DFT results

La₆C₂O₂N (C2/m) | DFT (r2SCAN) | 2p-projected electron count per O site in the occupied bands 4.8 | centroid of the occupied O 2p PDOS (EF = 0) -4.56 eV | 2p-projected electron count per N site in the occupied bands 3.9 | centroid of the occupied N 2p PDOS (EF = 0) -2.76 eV
Co2HAsO6 (P1) | r2SCAN+U | electron band mass 25.00 m_0
K2Cu2PuTe4 (C2/m) | r2SCAN+rVV10 | centroid of the occupied Pu 5f PDOS (EF = 0) -1.34 eV | 5s-projected electron count per Te site in the occupied bands 1.7 | centroid of the occupied Te 5s PDOS (EF = 0) -10.89 eV | 5p-projected electron count per Te site in the occupied bands 4.7 | centroid of the occupied Te 5p PDOS (EF = 0) -2.44 eV
C₁₄H₁₀Cl₂N₄ (C2/c) | r2SCAN+rVV10 | hull distance 366 meV atom⁻¹ | cohesive energy (E_coh) 5.06 eV/atom | ρ_calc 1.60 g/cm^3
AuNa₂Rb₃Sb₂ (R3̄m) | r2SCAN+rVV10 | n-type DOS effective mass 0.22 m_0 | effective density of states in the conduction band at 300 K 2.7e+18 cm⁻³ | CB1–CB2 separation 0.67 eV | mh 0.81 m_0 | mdh* 1.3 m_0 | VB effective density of states at 300 K 3.6e+19 cm⁻³
antifluorite Li₂Se | DFT (r2SCAN) | bulk elastic modulus 35 GPa
ScY₃ (Pmm2) | DFT (r2SCAN) | V/N 31.5 Å3/atom
SiPN₃ (P2₁) | r2SCAN shifted to the HSE06 gap | threshold energy for direct absorption of 1 per micrometer 5.89 eV | theoretical E_onset − Eg 0.11 eV | threshold energy for direct absorption of 10 per micrometer 6.59 eV | absorption coefficient at 589 nm from direct transitions 0.00 per μm | ideal solar cell efficiency for a 0.5 μm thick absorber with direct absorption only 0.0 %